A Mg substitutional on Si in α-quartz SiO2 (P3_221) (charge -1, spin 1/2, about C1 symmetry, nucleus: Si with 4 O at 1.57 to 1.64 Å, 3.99 Å from the atom with the most spin) was studied in r²SCAN on HSE06 geometries (remark: HSE06, which gave the structure, may spread the hole too far; the isotropic part lacks core polarization), where its ²⁹Si isotropic hyperfine coupling constant equals 11.7 MHz and its ²⁹Si dipolar hyperfine coupling T (A∥ = a_iso + 2T) equals -0.92 MHz.
As on Cd's site in wurtzite CdSe (P63mc) was studied in r²SCAN+rVV10 with HSE06 band edges (remark: a further charge may be stable), where its lowest stable charge state equals 0.00 e.
An H atom (neighbours In at 1.81 Å (which has 5 O), Zn at 1.81 Å (4 O); nearest O at 2.63 and 2.86 Å) at an O vacancy holding one H (charge 0; as H on metal; the missing O was bonded to 1 In, 1 Ga and 1 Zn; nearest metals Zn at 1.7 Å, In at 2.0 Å, Ga at 2.4 Å, Ga at 3.4 Å and Ga at 3.6 Å) in amorphous InGaZnO4 cooled from the melt at 3 K/ps was studied in r²SCAN (remark: not checked against measurements; a learned potential made the glass; this form is never the stable one in HSE06), where its A_iso(¹H) equals 7.1 MHz, its ¹H hyperfine coupling tensor principal component (smallest in magnitude) equals 6.1 MHz, its ¹H hyperfine interaction along the principal axis of second-strongest coupling equals 6.6 MHz and its principal ¹H hyperfine coupling constant of greatest magnitude equals 8.7 MHz.
The reaction NH3(g) → NH2* + H* (dissociative adsorption) at two neighbouring atoms of a step's edge (bare C and bare C) on otherwise H-terminated 4H-SiC(0001) with bilayer steps (2.62 nm² cell) was studied in rev-vdW-DF2//r²SCAN+rVV10 (remark: r2SCAN+rVV10 missed its lab check on barriers; a spin crossing wasn't calculated), where its activation energy from the adsorbed state equals 0.18 eV, its ΔETS with reactants at infinite separation as reference equals -1.15 eV and its reverse barrier height Eb,rev equals 1.72 eV.
Within r²SCAN+rVV10, a Cl atom (bonded to Si of the surface) of reacted SnCl4 (split into Cl3Sn (on Si) and Cl (on Si)) on Si(100)-(2×1):H with H–Si–Si–H dimers (coverage 0.85 per nm²) (remark: other products may be lower) is found to have a Cl–Si(surf) bond length of 2.06 angstrom and a height h above the top non-H atom of the adsorbate-free slab of 1.6 angstrom.
Within HSE06 on r²SCAN geometries, an In atom (bonded to 5 O and 1 H; to 6 O without the defect; 2.13 Å from the defect) at an O vacancy holding one H (charge -1; as H on metal; the missing O was bonded to 2 In and 2 Zn; nearest metals Zn at 2.0 Å, In at 2.1 Å, In at 2.3 Å, Zn at 2.4 Å and Ga at 2.7 Å) in amorphous InGaZnO_x (In/Ga/Zn molar ratio 2/1/2) (remark: such values missed their lab check, which had only other elements; a learned potential made the glass; it may ionize in a larger cell; metals trap two of the electrons, and in HSE06 such forms are almost never as stable as charge +1) is found to have a C_Q (e²qQ/h) of ¹¹⁵In of 146 MHz.
A freestanding nanowire (growth direction [100], diameter 1.2 nm) of TaP (I4_1md) (24 atoms per repeat, as Ta12P12, in a competing spin state with moments of up to 0.4 μB that sum to 0.17 μB) was studied in r²SCAN (remark: not checked against measurements; magnetic here, unlike the bulk, perhaps spuriously; functionals differ widely on its moments; not relaxed again in its lowest spin state; another spin state competes; the k-mesh may miscount a channel), where its specific ballistic conductance Gb/A along the wire axis at T = 300 K equals 0.263 ×10¹⁵ S/m².
the gas-phase dissociation AlMe(AsH3) → AlMe + AsH3 was studied in r²SCAN-D4//ωB97X-D3(BJ) (remark: not checked against measurements), where its bond dissociation energy at 0 K equals 0.10 eV.
a single Ir atom adsorbed on a pseudomorphic Cu single layer on Ir(111) was studied in transition-state theory on RPBE with r²SCAN+rVV10's prefactor (remark: not checked against measurements; the added element's arrangement is assumed; only a scale, as the barrier is under 3 kT), where its rate constant k_hop(400 °C) per path, easiest direction equals 1.8e+11 s⁻¹.
Within PBE0-D3(BJ)//ωB97X-D3(BJ), the gas-phase dissociative electron attachment e⁻ + SnMe3(OSiMe3) → SnMe3⁻ + OSiMe3 (remark: not checked against measurements) is found to have a thermochemical threshold at 0 K of 2.70 eV.
Within LDA, the noncentrosymmetric orthorhombic Pca2₁ polymorph of HfO2 ((001) film at 0% biaxial strain, uniform polarization reversal through the tetragonal structure) (remark: the same calculation in r2SCAN+rVV10 missed its lab check; real films switch at far lower fields) is found to have an ideal coercive field from the steepest point of the switching energy profile, forward of 19.1 MV/cm and an intrinsic switching field from the maximum slope of the energy path, backward of 19.1 MV/cm.
Within GGA-PBEsol, wurtzite-type GaN with boron substituted on 4.17% of the cation sites ((0001) film at -1% biaxial strain, one quasi-random Ga46B2N48 cell) (remark: not checked against measurements) is found to have a clamped static relative permittivity perpendicular to the c axis of 9.90 and a c-axis static dielectric constant, strain-clamped of 11.13.
Within rev-vdW-DF2 with HSE06 band edges, an Er substitutional in diamond (C) (with the pure elements as reservoirs) (remark: not converged with the cell's size; the guest's 4f shell is frozen; not checked against measurements) is found to have an energy of defect formation with the Fermi level at the gap centre of 15.59 eV and an energetically most favorable charge state, Fermi level halfway between VBM and CBM of -1 e.
Within RPBE on r²SCAN geometries, Zn substituted at the W position in non-crystalline W2N (mean over sites) (remark: not checked against measurements; a learned potential made the glass) is found to have an E_sub (vs. bulk Zn and bulk W) of 0.26 eV.
W self-diffusion along the Σ3 (111)[1-10] symmetric tilt grain boundary in bcc W was studied in RPBE (remark: the same calculation in r2SCAN missed its lab check), where its Q = E_f + Em along [1-10] (E_f = 0 if no defect must form) equals 2.02 eV, its Q = E_f + Em along [11-2] (E_f = 0 if no defect must form) equals 2.02 eV and its activation energy difference relative to bulk diffusion, along the easiest direction equals -2.86 eV.
the Σ19(532)[-111] symmetric tilt GB in bcc Fe was studied in RPBE (remark: not checked against measurements; may depend on the cell's size), where its work of separation, W_sep equals 3.44 J/m2.